Calculated properties

Calculations on monoclinic MoZrW2C4 [P2/m] with HISS yield an average volume per atom of 11 Å³/atom.
With mBEEF, we obtain for hexagonal MoReSe4 [P-6m2] a net magnetic moment μ of 0.1 Bohr magnetons per atom.
Calculations on hexagonal YSi2 [P6/mmm] (-1% uniaxial deformation along [0001]) with LDA+SOC yield a near-Fermi-level density of states (DOS, window half-width ≈ 0.2 eV) of 0.583 states/eV per atom and a mean magnitude of the group velocity on the Fermi surface of 6.988 10⁵ m/s.
With DFT-PBEsol, we obtain for orthorhombic MnNi5Zn6 [Immm] a longitudinal wave velocity of the polycrystalline aggregate of 5.288 km s⁻¹, a polycrystalline transverse sound velocity of 2.683 km s⁻¹ and a Debye temperature (elastic) of 393.9 K.
With SCAN, we obtain for rhombohedral LaPd4Al3 [R-3m] (remark: doubtful: it includes the strain energy of another functional's geometry) a formation energy of -1.0 eV per atom.
Calculations on tetragonal Na2UO4 [I4/mmm] with hybrid DFT (HSE06) yield a computed lowest direct band-gap energy E_dir of 4.291 eV.
Calculations on CrAlF6 [R-3] with DFT-PBEsol yield a unit cell dimension a of 4.939 Å, a c of 12.86 Å, a theoretical density of 3.538 g/cc and a mean distance to the closest neighbouring atom of 1.824 Å.
With hybrid DFT (HSE06), we obtain for trigonal Rb2LiMnH6 [P-3m1] a net magnetic moment μ of 0.2 Bohr magnetons per atom.